Crystal & Functional & Remark & Result \\
\hline
CaS(100)/Na$_2$PtO$_2$(001) junction & r2SCAN+rVV10 & - & work of separation W$_{sep}$ 0.567 J m-2; shortest interatomic distance across the interface 2.42 angstrom; interfacial dipole energy 1.11 eV \\
TaO$_2$(100)/Lu$_2$O$_3$(110) junction & r2SCAN+rVV10 & this method failed a lab check: work of separation & work of separation W$_{sep}$ 2.16 J m-2 \\
ZrS$_2$(0001)/hexagonal ZnS(0001)A junction, fit 2 & r2SCAN+rVV10 & - & work of separation W$_{sep}$ 0.307 J m-2; shortest interatomic distance across the interface 2.13 angstrom; interfacial dipole energy 0.867 eV \\
TaN(11-20) [P-6m2]/Cu(111) junction & r2SCAN+rVV10 & - & work of separation W$_{sep}$ 3.14 J m-2; shortest interatomic distance across the interface 2.03 angstrom; work function difference (film minus the substrate) -0.401 eV \\
MgS(100)/Ca$_2$ZnN$_2$(001) junction & r2SCAN+rVV10 & - & work of separation W$_{sep}$ 1.31 J m-2; shortest interatomic distance across the interface 2.42 angstrom; interfacial dipole energy 3.26 eV \\
PbF$_2$(111)/hexagonal MoS$_2$(0001) junction & r2SCAN+rVV10 & - & work of separation W$_{sep}$ 0.301 J m-2; shortest interatomic distance across the interface 3.04 angstrom; interfacial dipole energy 0.185 eV \\
RbCl(110)/SiC$_2$N$_4$(110) junction, fit 2 & r2SCAN+rVV10 & - & work of separation W$_{sep}$ 0.338 J m-2; shortest interatomic distance across the interface 2.20 angstrom; interfacial dipole energy -1.56 eV \\
Fm-3m ZrN(100) on Fm-3m YH2(111) & r2SCAN+rVV10 & - & work of separation W$_{sep}$ 1.63 J m-2; shortest interatomic distance across the interface 2.11 angstrom; work function difference (film minus the substrate) -0.720 eV \\
W(110) on ZnWO$_4$(010) (wolframite structure) & r2SCAN+rVV10 & this method failed a lab check: a work of adhesion's change between two substrates & work of separation W$_{sep}$ 1.63 J m-2; adhesion work (no more than twice the surface energy of the metal) 1.63 J m-2; contact angle (CA) 126 deg \\
Pt(100)/InAs(100) junction & r2SCAN+rVV10 & this method failed a lab check: work of separation & work of separation W$_{sep}$ 3.61 J m-2 \\
ScN(100)/CaSc$_2$O$_4$(001) junction & r2SCAN+rVV10 & - & work of separation W$_{sep}$ 2.16 J m-2; shortest interatomic distance across the interface 2.11 angstrom; interfacial dipole energy -1.07 eV \\
NiSb(10-10)/CoSi$_2$(110) junction & r2SCAN+rVV10 & - & work of separation W$_{sep}$ 1.86 J m-2; shortest interatomic distance across the interface 2.31 angstrom; work function difference (film minus the substrate) -0.242 eV \\
F-43m CdS(110) on Pnma LaYO3(001), fit 2 & r2SCAN+rVV10 & - & work of separation W$_{sep}$ 1.25 J m-2; shortest interatomic distance across the interface 2.17 angstrom \\
MgSiN$_2$(010)/cubic BN(100) junction, fit 2 & r2SCAN+rVV10 & - & work of separation W$_{sep}$ 4.70 J m-2; shortest interatomic distance across the interface 1.42 angstrom; interfacial dipole energy -0.689 eV \\
F-43m BP(110) on F-43m SiC(110) & r2SCAN+rVV10 & - & work of separation W$_{sep}$ 5.18 J m-2; shortest interatomic distance across the interface 1.67 angstrom; interfacial dipole energy 0.604 eV \\
P63/mmc Hf(0001) on P-6m2 MoP(0001) & r2SCAN+rVV10 & - & work of separation W$_{sep}$ 5.94 J m-2; shortest interatomic distance across the interface 2.64 angstrom; work function difference (film minus the substrate) -1.21 eV \\
hexagonal MoS$_2$(0001)/AlGaAs$_2$(112) [zincblende (110)] junction & r2SCAN+rVV10 & - & work of separation W$_{sep}$ 0.255 J m-2; shortest interatomic distance across the interface 3.43 angstrom; interfacial dipole energy 0.124 eV \\
NdPO$_4$(010)/Si(110) junction & r2SCAN+rVV10 & - & work of separation W$_{sep}$ 0.758 J m-2; shortest interatomic distance across the interface 1.78 angstrom; interfacial dipole energy -0.903 eV \\
ZnV$_2$O$_6$(001)/InVO$_4$(001) junction & r2SCAN+rVV10 & - & work of separation W$_{sep}$ 1.03 J m-2; shortest interatomic distance across the interface 1.91 angstrom; interfacial dipole energy 0.153 eV \\
Y$_5$Si$_3$(0001)/Sr(0001) junction & r2SCAN+rVV10 & - & work of separation W$_{sep}$ 1.30 J m-2; shortest interatomic distance across the interface 3.16 angstrom; work function difference (film minus the substrate) 0.948 eV \\
Ti$_3$AlC(100)/Zn$_3$P$_2$(001) junction & r2SCAN+rVV10 & this method failed a lab check: work of separation & work of separation W$_{sep}$ 2.28 J m-2 \\
TbZn(110)/AlGaN$_2$(100) [wurtzite (11-20)] junction & r2SCAN+rVV10 & this method failed a lab check: work of separation & work of separation W$_{sep}$ 2.27 J m-2 \\
Fd-3m YPt2(111) on Fm-3m Li3Sb(111) & r2SCAN+rVV10 & this method failed a lab check: work of separation & work of separation W$_{sep}$ 1.55 J m-2 \\
TiC(100)/LaPb$_3$(100) junction & r2SCAN+rVV10 & - & work of separation W$_{sep}$ 1.61 J m-2; shortest interatomic distance across the interface 2.55 angstrom; work function difference (film minus the substrate) 1.38 eV \\